AgCuSn (I4/mmm), (001) surface, 12.6 Å film
functional: LDA
remark: doubtful: it includes the strain energy of another functional's geometry
surface energy: 0.70 J/m²

ordered Al0.5Ga0.5N (P3m1), (11-20) surface plane, 4.7 Å thick layer
functional: PBEsol
surface energy: 2.22 J/m²

CdPbTe2 (Pmn21), (100) surface plane, 4.6 Å thick layer
functional: LDA
remark: doubtful: it includes the strain energy of another functional's geometry
surface energy: 0.32 J/m²

Al2NP (P3m1), (11-20) surface, 3.5 Å film
functional: PET-OMat-S (machine-learned potential)
surface energy: 0.35 J/m²

Ni3Pd2Co (Amm2), (010) surface plane, 3.7 Å thick layer
functional: EAM (force field)
surface energy: 1.77 J/m²

ordered Sn0.5Ge0.5Se (R3m), (11-20) surface plane, 8.2 Å thick layer
functional: r2SCAN
remark: doubtful: it includes the strain energy of another functional's geometry
surface energy: 0.18 J/m²

TeS3 (Im-3m), (111) surface, 8.0 Å film
functional: PBE
surface energy: 0.02 J/m²

Al2CaSi2 (P-3m1), (11-20) surface plane, 6.2 Å thick layer
functional: r2SCAN
remark: doubtful: it includes the strain energy of another functional's geometry
surface energy: 1.04 J/m²

MgZr2O5 (Cmcm), (001) surface, 10.4 Å film
functional: rigid-ion Morse (force field)
surface energy: 2.52 J/m²

Si2CGe (P3m1), (11-20) surface plane, 6.8 Å thick layer
functional: SevenNet-0 (machine-learned potential)
surface energy: 0.58 J/m²

ordered Mg0.2Zn0.8O (I-4), (100) surface plane, 10.8 Å thick layer
functional: PBEsol
surface energy: 1.73 J/m²

AlGa2PAs2 (P3m1), (11-20) surface plane, 5.9 Å thick layer
functional: PBEsol
surface energy: 0.82 J/m²